r2SCAN run on Ca2SnSiTe6 [I-42m] finished: enthalpy of formation = -0.72 eV/atom
r2SCAN+rVV10 run on NaInTe2 [I-42d] finished: enthalpy of formation = -0.71 eV/atom
r2SCAN+rVV10 run on FeSc2RuTe6 [Pmn21] finished: enthalpy of formation = -0.70 eV/atom
r2SCAN run on BaSrCrRuO6 [P63mc] finished: enthalpy of formation = -2.41 eV/atom
r2SCAN run on Ni2Pt3 [C2/m] finished: enthalpy of formation = -0.09 eV/atom
r2SCAN run on Be6P3N [P-1] finished: enthalpy of formation = -0.41 eV/atom
r2SCAN+rVV10 run on CdBr2Cl3 [P-1] finished: enthalpy of formation = -0.72 eV/atom
r2SCAN run on Co2SnGe [P-6m2] finished: enthalpy of formation = 0.12 eV/atom
r2SCAN run on NdHfAl2 [P63/mmc] finished: enthalpy of formation = -0.42 eV/atom
r2SCAN+rVV10 run on CuHfTaTe5 [C2/m] finished: enthalpy of formation = -0.55 eV/atom
r2SCAN run on ZnScN [Pmma] finished: enthalpy of formation = -1.43 eV/atom
r2SCAN run on VRh [I41/amd] finished: enthalpy of formation = -0.34 eV/atom